Computed values

Formula  Space group  System  Method  Remark  Result
YNi2Ga intermetallic  P6_3/mmc  -  r²SCAN  -  unit cell dimension a 4.111 Å; c 8.911 Å; calculated density 7.029 g/cc; average nearest-neighbor distance ⟨dNN⟩ 2.509 Å
Pd4PtNi5 intermetallic  C2/m  -  EAM (force field)  -  polycrystalline shear modulus in the Voigt-Reuss-Hill approximation 51.65 GPa; Young's modulus E in the Hill approximation 140.4 GPa; νH 0.359; aggregate compressional wave velocity VP 4.481 km s⁻¹; transverse sound velocity vt of the polycrystalline aggregate 2.099 km s⁻¹; Debye temperature (elastic) 299.6 K
TaCrFe4 intermetallic  P-3m1  cell parameters taken from TaMoFe4  PBEsol+DMFT  -  highest long-lived on-site d-electron moment in the paramagnetic (PM) phase 3.567 μB; largest instantaneous d-shell moment m_inst 3.828 μB
Cu5Al4 intermetallic  I4/mmm  -  GGA-PBEsol  -  electronic density of states near the Fermi level (within about 0.2 eV) 0.338 states/eV per atom
lanthanum yttrium oxide La7YO12  Pm  pressurized to 12 GPa  HSE  -  theoretical VBM–CBM gap 3.6 eV
C6H3I3  P212121  at 4.5 GPa  mTASK  doubtful  hole conductivity effective mass (directional harmonic mean) 1.133 mₑ
Zr2Hf2C3O  R-3m  -  MACE-MPA-0 (machine-learned potential)  -  C44 136.0 GPa; νH 0.263; aggregate compressional wave velocity VP 6.825 km s⁻¹; transverse sound velocity vt of the polycrystalline aggregate 3.869 km s⁻¹; Debye temperature (elastic) 549.8 K
MgZrGa6 intermetallic  C2/m  C2/m-type ordering  GAM  -  electronic density of states near the Fermi level (within about 0.4 eV) 0.376 states/eV per atom; energy relative to the P4/mmm ordering 0.000 meV/atom
PbSrCu2Lu2S6  Amm2  uniaxially strained by -0.75% along [100]  MACE-MPA-0 (machine-learned potential)  -  atomic volume 21 Å³/atom
CrRh2Pb intermetallic  I4/mmm  -  DFT-LDA  -  electronic density of states near the Fermi level (within about 0.4 eV) 0.622 states/eV per atom; maximum local spin moment 2.479 μB
La4SnSbTe2  P2/m  on the lattice of La4SnAsTe2  GGA-PBEsol  -  Debye temperature (elastic) 226.4 K
CrSCl  Pmmn  +1% biaxial strain in the (001) plane  PBEsol+SOC  -  net magnetic moment μ 1.0 Bohr magnetons per atom